Simulation summary

| crystal | symmetry | case | functional | remark | result |
|---|---|---|---|---|---|
| bare (100) face of TiN | - | C atom (bonded to 3 H and C; one of 2 alike) of intact adsorbed acetylacetone (enol), coverage 0.86 per nm² | PBEsol ΔSCF on r²SCAN+rVV10 geometries | not checked against measurements; the hole is probably overscreened in this small cell | core-level C 1s binding-energy shift (relative to C bonded to 3 H and C in gaseous Hacac, a mean over 2 such atoms, after adding the adsorbate-free surface's work function) -2.93 eV |
| cubic C | Fd-3m | Be–Sn defect pair ($\mathrm{Be_{C}}$–$\mathrm{Sn_{C}}$), in its lowest form at each charge | r2SCAN | one charge would lose its carrier to a band | acceptor ionization energy (0/−1) 4.37 eV; pressure derivative of the (0/-1) level position above the valence-band maximum 13 meV/GPa; pressure coefficient of the energy separation from the (0/-1) level up to the CBM -8 meV/GPa |
| gaseous HfCl3(hmds) | - | name: (bis(trimethylsilyl)amido)trichlorohafnium | ωB97M-V//ωB97X-D3(BJ) | not checked against measurements | VIE 9.39 eV; adiabatic ionization energy 8.77 eV; EA (vertical) 0.16 eV; adiabatic electron affinity (EA_a) 0.91 eV; vertical photodetachment energy of the anion 1.90 eV |
| O absorbed interstitially just under the (111) surface of Pt | - | the most weakly bound atom of an adsorbed layer of 4.2 O atoms/nm² (2 per cell), with the others left on the surface, most stable site up to 2.15 Å deep | r²SCAN+rVV10 on rescaled rev-vdW-DF2 geometries | the same calculation in rev-vdW-DF2 missed its lab check on pure metals | E$_{rel}$ with respect to O_ads 1.32 eV |
| alpha-Al2O3 | R-3c | N on O's site next to Si on Al's site, charge -2, atom: N with 1 Si at 1.69 Å and 3 Al at 1.88 to 1.96 Å, part of the defect | r²SCAN ΔSCF | such values missed their lab check | ΔE$_{B}$(N 1s) relative to N_O (q = -1) 0.63 eV; N 1s initial-state CLS vs. N_O (q = -1) 0.79 eV; core-hole screening contribution to the N 1s binding-energy shift with respect to substitutional N_O with charge -1 -0.16 eV |
| monoclinic O$_{2}$Zr | - | Nb–O defect pair ($\mathrm{Nb_{Zr}}$–$\mathrm{O_{i}}$), charge -2, spin 1/2, about C1 symmetry, nucleus: Zr with 8 O at 2.08 to 2.52 Å, 3.39 Å from the atom with the most spin | DD-PBE0 on HSE06 geometries | - | Voronoi atomic spin population ρ 0.005 electrons |
| wz-AlN:Sr,Hf with 8.33% Sr and 8.33% Hf as percentages of all cation sites | - | stress-free, one quasi-random Al40Sr4Hf4N48 cell, uniform polarization reversal through the layered hexagonal structure | LDA | not checked against measurements | activation barrier for ferroelectric switching 217.2 meV per formula unit; energy of the switched state relative to the initial state, with the dopant sites unchanged 24.4 meV per formula unit; P$_{s}$ along c (ΔP/2) 124.3 μC cm⁻² |
| amorphous multicomponent oxide with In, Ga and Zn cations in a mole ratio of 5:1:6 | - | hydroxyl's O at interstitial H (charge +1) | r²SCAN ΔSCF | a learned potential made the glass; without the cell's charged background, about 0.2 eV higher per unit of positive charge; some sites aren't minima in HSE06; some sites include a lasting rearrangement of the glass | O 1s ⟨ΔE$_{b}$⟩ over 30 sites (zero at the mean O binding energy of the film without defects) 1.56 eV; O 1s chemical shift with respect to the average O 1s binding energy in the defect-free film, lowest of 30 sites 0.79 eV; highest O 1s core-level shift among 30 sites, relative to the mean O 1s binding energy of the defect-free film 2.09 eV; relative O 1s binding energy (O mean in the defect-free film set to zero), mean across the 11 sites with 2 In + 1 Zn coordination 1.51 eV; average O 1s binding energy shift of the 7 O atoms coordinated by 3 In, with respect to the O average in the defect-free film 1.57 eV; relative O 1s binding energy (O mean in the defect-free film set to zero), mean across the 8 sites with 1 In + 2 Zn coordination 1.57 eV |
| dissociation step *Ru(CH$_{2}$CHCHCH$_{2}$)(CO)$_{3}$ → *Ru(CH$_{2}$CHCHCH$_{2}$)(CO)$_{2}$ + *CO on O/Ru(0001) with 10.1 O atoms per nm² already on the surface | - | 1.59 nm² cell | harmonic transition-state theory on rev-vdW-DF2 | this method missed its lab check on clean surfaces' barriers; a ligand is bound by another atom than usual; the barrier may be too high, as the path starts above the reactants' lowest state; the saddle has no imaginary mode on a rigid slab; may be too fast, as any rise to the separated fragments isn't counted | log10 of the rate constant of the forward reaction in s⁻¹ at 200 °C 8.5; log10 of the rate constant of the forward reaction in s⁻¹ at 300 °C 9.3; log10 of the rate constant of the forward reaction in s⁻¹ at 400 °C 9.9 |
| amorphous multicomponent oxide with In, Ga and Zn cations in a mole ratio of 2:3:1 | - | O atom (bonded to 1 In and 2 Ga at 1.82 to 2.22 Å), defect-free, quenched sample 3 | r2SCAN | such values missed their lab check; a learned potential made the glass | ¹⁷O quadrupolar coupling constant C_Q 5.08 MHz; η$_{Q}$ 0.47 |
| germanium dangling bond with three silicon neighbors near the interface between SiO$_{2}$ and relaxed Si$_{0.75}$Ge$_{0.25}$(001) | - | 0.5 Å into the Si0.75Ge0.25 from interface 2, total charge +1, reaction: Ge-H + H in a bond of the channel → bare Ge + H2 | r2SCAN | one path at one site in one model; may include a change elsewhere in the stack; the reactants have a lower arrangement; the same calculation in HSE06 missed its lab check | E$_{IS}$ relative to isolated DB⁰ + H$_{2}$(g) + h⁺ at the Si$_{0.75}$Ge$_{0.25}$ VBM -0.26 eV |
| gaseous OsCp2 | - | name: bis(cyclopentadienyl)osmium | binary-encounter-Bethe (BEB) theory on G0W0 levels//ωB97X-D3(BJ) | not checked against measurements | total electron ionization cross section at 8 eV 0.649 Å²; total electron ionization cross section at 10 eV 2.50 Å²; total electron ionization cross section at 12 eV 4.85 Å²; total electron ionization cross section at 15 eV 8.89 Å²; total electron ionization cross section at 20 eV 15.8 Å²; total electron ionization cross section at 30 eV 25.2 Å² |
| clean Mo(110) | - | band of the C-H stretch of CH3 bonded to Al and Mo (the lower in wavenumber of 2 such; one mode per cell) at the reacting site after the step AlHMe2 → AlMe2* + H*, 1.1 nm² cell | r²SCAN+rVV10 | not checked against measurements; the product may have lower forms | I$_{IR}$ per cell (E ⊥ surface) 2.5 km/mol |
| one sulfur atom on suspended defect-free monolayer 1H-WSe$_{2}$ | - | at the transition state for passing through | r²SCAN+rVV10 | bonds of the sheet break open; the guest pulls one of the sheet's atoms from its place | max. harmonic vib. freq. of the guest (frozen host) 509 cm^-1; 2nd highest harmonic wavenumber of the guest with the sheet frozen 479 cm^-1 |
| RhO(chd) adsorbed on Rh(100) | - | chd: 1,3-cyclohexadiene | RPBE//rev-vdW-DF2 | the same calculation in rev-vdW-DF2 missed its lab check | formation energy relative to Rh(s), CH$_{4}$(g), H$_{2}$O(g) and H$_{2}$(g) 7.70 eV |
| diamond cubic Si | Fd-3m | interstitial Be, charge +1, spin 1/2, about D3d symmetry, nucleus: Si with 4 Si at 2.35 to 2.37 Å, 4.47 Å from the atom with the most spin, mean of 6 alike | r²SCAN on HSE06 geometries | - | Voronoi atomic spin population ρ 0.005 electrons |